Calculated properties

bare Mo(110), reaction MoO2Cl2 → MoO2Cl* + Cl* at a full inhibitor layer of 3-hexyne (bound by hexyne → C6H9* + ½ H2; 3.3 per nm²), 1.54 nm² cell
functional: r2SCAN+rVV10
remark: not checked against measurements
ΔEr for forming the adsorbed products from the non-interacting reactants: -2.74 eV

amorphous TiO2 with 4.1 OH per nm², reaction Ru(tmm)(CO)3 → Ru(tmm)(CO)2* + CO (Ru(tmm)(CO)3 = tricarbonyl(trimethylenemethane)ruthenium) at a full inhibitor layer of 3-hexyne (bound by hexyne + H* → C6H11*; 2.7 per nm²), less one molecule per cell,, 1.46 nm² cell, gas at 10 Pa
functional: transition-state theory on optB88-vdW//r2SCAN+rVV10
remark: not checked against measurements; an unconfirmed saddle; one patch of a glass that a learned potential made; with estimated vibrations
log10 of the rate constant from the adsorbed state in s⁻¹ at 250 °C: -2.3

model SiOCH: methylated a-SiO2, 2.8 Si-CH3 nm⁻², 1.4 OH nm⁻², tetrakis(dimethylamido)hafnium adsorbed on a full inhibitor layer of (dimethylamino)trimethylsilane (bound by SiMe3(NMe2) + H* → SiC3H9* + C2H7N; 0.7 per nm²), in-plane cell area 1.45 nm², pressure of the gas 10 Pa
functional: transition-state theory on HSE06-D3(BJ)//r2SCAN+rVV10
remark: not checked against measurements; one patch of a glass that a learned potential made; the slab may have a lower form; with estimated vibrations
log10 θeq of the intact molecule at 250 °C, neglecting reactions: -6.9

C54 TiSi2 with As substituted on Si sites at the (131) twin boundary, substituting on the most open Si site, one solute atom per 0.73 nm², with a the shortest axis and c the longest
functional: r²SCAN
remark: not checked against measurements
segregation energy relative to a substitutional site in bulk TiSi2 (negative = favorable segregation): 0.19 eV